Formula  Symmetry  Case  Method  Result
LuGa2AlS6  R3  +4.5% biaxial strain in the (0001) plane, other dimensions held  MACE-MPA-0+D3(BJ) (machine-learned potential)  energy relative to the unstrained cell 42.22 meV/atom; mean in-plane stress, positive in tension 6.354 GPa
WMoSSe3  Cm  +3.6% shear strain between [010] and [100]  PET-OMat-S+D3(BJ) (machine-learned potential)  energy relative to the unstrained cell 1.529 meV/atom; shear stress 0.695 GPa